First-principles data

When Y4Ga2C (I4/mmm) is calculated with DFT-r2SCAN, the average Bader volume of Y is 17.9 Å³, the average Bader volume of Ga is 39.5 Å³ and the average Bader volume of C is 18.2 Å³.
When Sc3Co (Pnma) is calculated with DFT-r2SCAN, the average Bader volume of Sc is 14.9 Å³ and the average Bader volume of Co is 32.4 Å³.
We ran DFT-r2SCAN on Ba3In3Ga8 (Immm) and found that its average Bader volume of Ba is 26.4 Å³, its average Bader volume of In is 27.7 Å³ and its average Bader volume of Ga is 23.1 Å³.
We ran r2SCAN+U on Fe3O(TeO3)3Cl (P2_1/c, #14) and found that its average Bader volume of Fe is 7.7 Å³, its average Bader volume of Te is 18.3 Å³, its average Bader volume of Cl is 29.1 Å³ and its average Bader volume of O is 13.7 Å³.
We ran DFT-r2SCAN on Ca3In2Ge4 (C2/m, #12) and found that its average Bader volume of Ca is 15.2 Å³, its average Bader volume of In is 24.9 Å³ and its average Bader volume of Ge is 30.9 Å³.
When Ti2VCo3 (P4/mmm) is calculated with DFT-r2SCAN, the average Bader volume of Ti is 9.7 Å³, the average Bader volume of V is 10.7 Å³ and the average Bader volume of Co is 15.8 Å³.
When ZrIr2Zn (Fm-3m, #225) is calculated with DFT-r2SCAN, the average Bader volume of Zr is 11.4 Å³, the average Bader volume of Ir is 20.1 Å³ and the average Bader volume of Zn is 10.9 Å³.
When Zr3Fe2Ir (P4/mmm) is calculated with DFT-r2SCAN, the average Bader volume of Zr is 14.0 Å³, the average Bader volume of Fe is 18.2 Å³ and the average Bader volume of Ir is 23.2 Å³.
We ran DFT-r2SCAN on Gd5Si4 (Pnma) and found that its average Bader volume of Gd is 19.9 Å³ and its average Bader volume of Si is 29.1 Å³.
We ran DFT-r2SCAN on HfRh4Zn2Sn (P4/mmm) and found that its average Bader volume of Hf is 12.1 Å³, its average Bader volume of Rh is 17.5 Å³, its average Bader volume of Zn is 11.4 Å³ and its average Bader volume of Sn is 14.9 Å³.
When CuFe2(P2O7)2 (P2_1/c, #14) is calculated with r2SCAN+U, the average Bader volume of Cu is 13.2 Å³, the average Bader volume of Fe is 7.5 Å³, the average Bader volume of P is 2.8 Å³ and the average Bader volume of O is 15.8 Å³.
We ran DFT-r2SCAN on V3W (Fm-3m, #225) and found that its average Bader volume of V is 11.5 Å³ and its average Bader volume of W is 21.6 Å³.
We ran r2SCAN+rVV10 on Tl2BaTiS4 (Pmn2_1, #31) and found that its average Bader volume of Tl is 31.7 Å³, its average Bader volume of Ba is 29.6 Å³, its average Bader volume of Ti is 10.4 Å³ and its average Bader volume of S is 35.1 Å³.
When Ca5Ag2Al (I4/mcm) is calculated with DFT-r2SCAN, the average Bader volume of Ca is 17.8 Å³, the average Bader volume of Ag is 41.6 Å³ and the average Bader volume of Al is 66.7 Å³.
When UIrPt4 (F-43m) is calculated with DFT-r2SCAN, the average Bader volume of U is 17.6 Å³, the average Bader volume of Ir is 19.5 Å³ and the average Bader volume of Pt is 16.5 Å³.
We ran DFT-r2SCAN on La2Ni5Ga4 (Fmmm) and found that its average Bader volume of La is 21.8 Å³, its average Bader volume of Ni is 15.6 Å³ and its average Bader volume of Ga is 15.8 Å³.
When Ba2Ag3Ge (Pmm2, #25) is calculated with DFT-r2SCAN, the average Bader volume of Ba is 29.2 Å³, the average Bader volume of Ag is 29.7 Å³ and the average Bader volume of Ge is 29.9 Å³.
When K2CaPbF6 (P2_1/c, #14) is calculated with DFT-r2SCAN, the average Bader volume of K is 20.0 Å³, the average Bader volume of Ca is 11.7 Å³, the average Bader volume of Pb is 21.9 Å³ and the average Bader volume of F is 17.8 Å³.
We ran DFT-r2SCAN on Ca2PtGe3 (Cm, #8) and found that its average Bader volume of Ca is 13.7 Å³, its average Bader volume of Pt is 27.6 Å³ and its average Bader volume of Ge is 22.6 Å³.
We ran DFT-r2SCAN on MoRuP2 (P6_3/mmc, #194) and found that its average Bader volume of Mo is 13.7 Å³, its average Bader volume of Ru is 14.0 Å³ and its average Bader volume of P is 14.7 Å³.
We ran DFT-r2SCAN on AgAu2 (P-3m1, #164) and found that its average Bader volume of Ag is 15.7 Å³ and its average Bader volume of Au is 18.5 Å³.
When Nb6Rh5Ir (Immm, #71) is calculated with DFT-r2SCAN, the average Bader volume of Nb is 13.4 Å³, the average Bader volume of Rh is 17.5 Å³ and the average Bader volume of Ir is 19.8 Å³.
We ran DFT-r2SCAN on NbCoRhIr (Pmmm, #47) and found that its average Bader volume of Nb is 11.7 Å³, its average Bader volume of Co is 11.1 Å³, its average Bader volume of Rh is 15.4 Å³ and its average Bader volume of Ir is 17.8 Å³.
When C11H8F7N2O3PS (Pc) is calculated with r2SCAN+rVV10, the average Bader volume of F is 14.8 Å³.